crystal  symmetry  case  method  remark  result
NiCuAl₂(110) surface  P4/mmm  4.1 Å slab  WC  doubtful: it includes the strain energy of another functional's geometry  surface energy per unit area 1.51 J/m^2
W2CSi  P-6m2  -  DFT (PBEsol)  -  ΔE_f -0.06 eV per atom
CdHgSeTe  Pmm2  neutral Se vacancy, 32-atom cell, from the pure elements  DFT-LDA  -  formation enthalpy 2.21 eV
MgTaVO₆  Amm2  -  DFT (PBEsol)  doubtful  electron band mass 2.15 m₀
Ni₂TlS₂  -  (101)-oriented film, ca. 7 Å thick  WC  -  density of states N(E) averaged over approximately E_F ± 0.2 eV 0.924 states/eV per atom
TaNb2P3  P-6m2  (11-20) surface, 10.0 Å film  DFT (r2SCAN)  -  surface energy per unit area 2.56 J/m^2
WSSe  P3m1  2D slab, 3-layer-thick film  DFT (PBE)  doubtful  VBM depth below vacuum 4.40 eV
CaMgH₄  P2₁/m  -  MACE-MPA-0 (machine-learned potential)  -  bulk modulus B_0 42 GPa